DFT results

formula  method  remark  reaction energy with each species adsorbed separately [eV]
*SiH<sub>3</sub>OH → *SiH<sub>3</sub> + *OH on the Si-terminated (112) facet of tetragonal-phase WSi<sub>2</sub>  r2SCAN+rVV10//rev-vdW-DF2  not checked against measurements  -1.05